Simulation summary

[TM] MoCuAl2 (P4/mmm, no. 123): total magnetic moment per atom = 0.12 μB per atom
[WC] RhPdAg4 (Pmmm, no. 47): total magnetic moment per atom = 0.08 μB per atom
[r²SCAN] Cu2Sb-type manganese aluminum germanide (P4/nmm, no. 129), external pressure of 10 GPa: total magnetic moment per atom = 0.74 μB per atom [expt.: MnAlGe (Cu2Sb type, P4/nmm) at ambient pressure: saturation moment per atom = 0.567 μB (spontaneous moment)]
[HSE] Li2CrOF5 (Cm, no. 8): total magnetic moment per atom = 0.11 μB per atom
[PBEsol+D3(BJ)+U] Mg2EuAs2 (P-3m1, no. 164), (0001)-plane biaxial strain: -1%: total magnetic moment per atom = 1.40 μB per atom
[r2SCAN+D3(BJ)] MoVS2Se2 (P-6m2, no. 187): total magnetic moment per atom = 0.16 μB per atom
[HSE] Mn4S3Te (Cm, no. 8) (remark: not the ground state): total magnetic moment per atom = 2.50 μB per atom
[rev-vdW-DF2] Fe2IrAl3 (P4/mmm): total magnetic moment per atom = 0.18 μB per atom